Simulation summary

At the harmonic transition-state theory on RPBE//rev-vdW-DF2 level, Ru(acac)3* → Ru(CH3C(O)CHC(CH2)O)(acac)2* + H* on CO-modified Ru(0001) (CO coverage 5.7 nm⁻²) (1.59 nm² cell, acac: acetylacetonate) (remark: any barrier to entering the layer is left out; may be too fast, as any rise to the separated fragments isn't counted) shows a log10 of the reactive sticking probability at 300 °C, assuming no blocking by the layer of -33.1.